## Ta₄N₃ (I4/mmm), osmium substituting for nitrogen, NaCl-type lattice with ordered vacancies, most favourable of the nonequivalent sites
DFT (r2SCAN) results
remark: not checked against measurements; the ideal crystal is unstable in this method
solution energy (against bulk Os and N2): 8.64 eV

## hafnium diboride (P6/mmm), potassium substituting for hafnium, chemical potentials bounded by the elemental phases or spontaneous vacancy formation, competing compounds not considered
RPBE on r2SCAN geometries results
remark: not checked against measurements; may not be converged with the cell's size
solution energy (Hf-rich, K from bulk K): 7.25 eV
solution energy (B-rich, K from bulk K): 4.31 eV

## Ta (Im-3m), interstitial C at the ⟨100⟩ edge dislocation, Burgers vector ⟨100⟩, line along ⟨011⟩, glide plane (011), one defect per 9.3 Å of line
DFT-PBEsol results
remark: the same calculation in r2SCAN missed its lab check
binding energy to the dislocation (positive if they attract): 1.03 eV

## hydroxylated m-HfO₂(001) with 7.6 bridging OH/nm², band of the Hf-Cl stretch of Cl bonded to Hf (the higher in wavenumber of 2 such; one mode per cell) at the reacting site before the step O-H* + O-HfCl3* → (O)2HfCl2* + HCl (earlier: HfCl4 binds at O-H and loses Cl as HCl; one surface proton had also moved), cell area 1.1 nm²
r2SCAN+rVV10 results
remark: such values missed their lab check in r2SCAN+rVV10
harmonic wavenumber: 345 cm-1
harmonic wavenumber with D in place of H: 345 cm-1

## the aqueous cleavage of the Si-N bond of Si(NH2)2(OH)-NHSiH3 (a cluster model of silicon nitride) by F⁻, 4 further explicit waters, etchant at 1 mol/L, associative path
ωB97M-V/C-PCM//B3LYP-D4 results
remark: this method missed its lab check
Gibbs energy of the reactant complex relative to the separated reactants (25 °C): 15.6 kJ/mol
Gibbs energy of the first transition state relative to the separated reactants (Si-F forms, 25 °C): 54.1 kJ/mol
Gibbs energy of the first intermediate relative to the separated reactants (adduct, 25 °C): 28.5 kJ/mol
Gibbs energy of the second transition state relative to the separated reactants (H transfer, 25 °C): 66.9 kJ/mol
Gibbs energy of the second intermediate relative to the separated reactants (adduct, 25 °C): 59.3 kJ/mol
Gibbs energy of the product complex relative to the separated reactants (25 °C): 12.6 kJ/mol

## unmodified platinum (111), ordered monolayer of the alkyne C20H38 (R-C≡CH → RCC* + ½ H2, R = octadecyl), surface density 3.75 molecules per nm², 1 in each cell
optB88-vdW on rev-vdW-DF2 geometries results
remark: this kind of calculation missed its lab check; such changes were mostly too negative; noisy by about 0.05 eV
change in work function on coating: -2.31 eV

## hydroxylated bixbyite In₂O₃(111) with 3.4 bridging OH/nm², reaction O-H* + InMe2(dmp) → O-InMe(dmp)* + CH4 (first ligand exchange; dmp = 3-dimethylaminopropyl), 1.78 nm² surface cell
transition-state theory on r2SCAN+rVV10 results
remark: this method missed its lab check on barriers; a higher saddle may lie on the way
log10 of the rate constant of crossing the barrier in s⁻¹ (from the adsorbed state, 100 °C): 4.0
log10 of the rate constant of crossing the barrier in s⁻¹ (from the adsorbed state, 200 °C): 5.8
log10 of the rate constant of crossing the barrier in s⁻¹ (from the adsorbed state, 300 °C): 7.0
log10 of the rate constant of crossing the barrier in s⁻¹ (from the adsorbed state, 400 °C): 7.8

## GaMe3 adsorbed on AlN(10-10), with one OH on each top Al and one H on each top N, molecularly adsorbed at 1.08 per nm²
rev-vdW-DF2//r2SCAN+rVV10 results
remark: not checked against measurements; the surface is metastable, as it has a lower form
adsorption energy (negative if bound): -0.76 eV

## hexagonal 4H-SiC(0001) with one OH per top-layer Si, ordered monolayer of the aminosilane C15H35NOSi (O-H* + R-SiMe2(NMe2) → O-SiMe2R* + HNMe2, R = 11-hydroxyundecyl), surface density 2.44 molecules per nm², 1 in each cell
rev-vdW-DF2 results
remark: this kind of calculation missed its lab check; on the hexagonally stacked one of this polytype's two terraces
monolayer thickness (from the uncoated surface's top atom to the molecules', not counting H): 9.5 Å

## transformation of CH₃C(O)OOH plus Si(OH)(CH₃)(OSiH₃)₂ into CH₃COOH plus Si(OH)(OCH₃)(OSiH₃)₂ under aqueous conditions, un-ionized molecules at 1 M in pure water, without explicit solvation
DLPNO-CCSD(T)/CBS//B3LYP-D4 plus ωB97M-V/SMD solvation results
remark: checked against only a few measurements
Gibbs energy of reaction at 25 °C: -332.9 kJ/mol

## bare Al(111), O atom (in O3Ru; bonded to Ru) of reacted RuO4 (split into O3Ru (on Al) and O (on Al)), coverage 0.91 per nm²
r2SCAN ΔSCF on r2SCAN+rVV10 geometries results
remark: not checked against measurements; other products may be lower
core-level O 1s binding-energy shift (relative to O bonded to Ru in gaseous RuO4, after adding the adsorbate-free surface's work function): -5.83 eV
initial-state part of the O 1s shift (relative to O bonded to Ru in gaseous RuO4, after adding the adsorbate-free surface's work function): -2.18 eV
final-state (screening) part of the O 1s shift (relative to O bonded to Ru in gaseous RuO4, after adding the adsorbate-free surface's work function): -3.65 eV

## gaseous VCl3(NHtBu), name: (tert-butylamido)trichlorovanadium
ωB97M-V//ωB97X-D3(BJ) results
V 3d share of the extra electron's orbital in the relaxed anion: 65 %
Cl 3p share of the extra electron's orbital in the relaxed anion: 16 %
N 2p share of the extra electron's orbital in the relaxed anion: 14 %
root-mean-square radius of the extra electron's orbital in the relaxed anion: 1.5 Å

## zirconium disilicide (Cmcm), fluorine in an interstitial position, HF/H₂ atmosphere at 1 bar per gas, in the absence of compound formation
RPBE on rescaled r2SCAN geometries results
remark: not checked against measurements
log10 of the solubility in F atoms per host atom (100 °C): -36.7
log10 of the solubility in F atoms per host atom (400 °C): -22.5
log10 of the solubility in F atoms per host atom (800 °C): -15.8

## V_O–F complex near the Si(001)/Si₄O₅N₂ interface, 0.6 angstroms inside the silicon from interface 2
hybrid DFT (HSE06) results
remark: one site in one model; a nearby site is lower; a lower state of another sort isn't counted; not checked against measurements
binding energy (positive if bound) relative to a free F atom (charge 0 before and after): 4.15 eV
binding energy (positive if bound) relative to a free F atom (Fermi level at the VBM of Si): 4.66 eV
binding energy (positive if bound) relative to a free F atom (Fermi level at mid-gap of Si): 4.15 eV
binding energy (positive if bound) relative to a free F atom (Fermi level at the CBM of Si): 4.35 eV

## Si-site vacancy close to the SiO₂/Si₀.₂₅Ge₀.₇₅(001) interface with relaxed Si₀.₂₅Ge₀.₇₅, 1.0 Å into the Si0.25Ge0.75 from interface 1, at a site bonded to 1 Ge + 1 O + 2 Si
DFT (r2SCAN) results
remark: one site in one model; a nearby site is lower; a lower state of another sort isn't counted; includes a wider rearrangement of the stack; its rebonding leaves an atom further out short of a bond; the same calculation in HSE06 missed its lab check
transition level above valence band of Si0.25Ge0.75 (0/-1): 0.03 eV

## (100) surface of α-PbO2-type (Pbcn) GeO2, Δμ(H2O) of -1.5 eV w.r.t. an isolated water molecule at 0 K, minimum-energy termination located
r2SCAN+rVV10 results
remark: not checked against measurements
water coverage: 3.9 H2O per nm²

## CH₃NCH₂ adsorbed on Si-terminated MnP-type RhSi(011) (axes b < a < c) precovered with 12.6 Si per nm², surface cell area 1.58 nm²
rev-vdW-DF2 results
remark: the surface itself rearranges; the search may have missed a lower arrangement of the layer
net Bader charge on the adsorbate: -1.51 e
work function change on adsorption: -0.29 eV
highest harmonic wavenumber of the adsorbate: 3014 cm-1

## β-ZrF4(100) with one added ZrF4 unit, reaction Zr(OiPr)* + F* + iPrOH(g) → Zr(OiPr)2* + HF(g) at the added Zr atom (originally bonded to 6 F), 1.54 nm² cell
r2SCAN+rVV10 results
remark: not checked against measurements; a state may be metastable
reaction energy of the ligand's uptake: 0.09 eV

## a single Mo adatom on Ti(0001) under 3% of biaxial tension
transition-state theory on RPBE with PBEsol's prefactor results
remark: not checked against measurements; functionals disagree on its spin
rate per path of hopping in the easiest direction (25 °C): 6.1e+09 s⁻¹
rate per path of hopping in the easiest direction (100 °C): 1.9e+10 s⁻¹
rate per path of hopping in the easiest direction (250 °C): 7e+10 s⁻¹

## bare rutile TiO2(110), ordered monolayer of the carboxylic acid C12H24O3 (R-COOH → RCOO* + H*, R = 11-hydroxyundecyl, H* on a surface anion), 3.49 molecules per nm², 2 per cell
optB88-vdW on rev-vdW-DF2 geometries results
remark: not checked against measurements; sensitive to the slab's thickness
reaction energy per molecule (from the uncoated surface and the gas, negative if favourable): -3.05 eV

## Ti-doped orthorhombic Pbcn Hf₀.₅Zr₀.₅O₂ with 12.5% of cation sites doped, ε_xx = ε_yy = -2% referred to the polar phase's (001) plane, this phase's own lowest-energy orientation, one SQS realization, Hf₁₄Zr₁₄Ti₄O₆₄
r2SCAN+rVV10 results
effective coordination number of Ti: 5.6
mean bond length of Ti: 1.961 Å
effective coordination number of Hf: 5.8
mean bond length of Hf: 2.074 Å
effective coordination number of Zr: 5.7
mean bond length of Zr: 2.091 Å

## cubic yttrium(III) oxide (Ia-3), nitrogen-silicon pair (N(O)–Si(Y)), charge +2, on the Y site with 6 O at 2.25 to 2.33 Å, atom: N with 1 O at 1.60 Å, 1 Si at 1.74 Å and 2 Y at 2.41 to 3.05 Å, part of the defect
DFT (r2SCAN) results
Bader charge of N (ground state): -1.27 e

## SiH₂Cl₂* scission to SiHCl₂* + H* over Ni-terminated δ-phase Ni₂Si (100) (lattice axes b < a < c) carrying 2.9 preadsorbed CH₂CHCH₂ per nm², surface cell area 1.05 nm²
RPBE//rev-vdW-DF2 results
remark: not checked against measurements; the layer rearranges into a higher form than its reference, and a lower one may exist
reaction energy (each species adsorbed separately): 0.11 eV

## rutile SnO2 (P42/mnm), Sc on Sn's site, net spin 2 μB at charge +1 and 1 μB at charge 0
HISS + one-dimensional multiphonon theory with HSE06 coupling results
remark: other routes probably dominate; such values missed their lab check badly, and real capture can be far faster
direct multiphonon capture cross-section at 300 K (electron capture at charge +1): 2.1e-24 cm²